Task: estimate the HSE06 result for substitutional Mn on the W site (Mn_W) in barium tungsten oxide (BaW2O6) (space group C2/m, #12) (substituted fraction x = 1/8).
Answer: calculated widest gap near the Fermi level 1.952 eV, calculated gap between filled and empty levels 1.952 eV, net spin moment of the cell 5 μB and largest spin moment on one atom 4.526 μB